First-principles data

Crystal, Symmetry, Case, Theory, Remark, Electron effective mass [mₑ]
Zn3InAlO6, R3m, -, DFT-LDA, -, 0.17
LaScO3, Pnma, constrained to the LaYO3 lattice, GGA-PBE, -, 1.61
K2ZnO2, Immm, -, GGA-PBEsol, -, 0.40
BiInSe2Te, R3m, -, DFT-LDA, doubtful: the gap is so narrow that the bands may be inverted, 0.18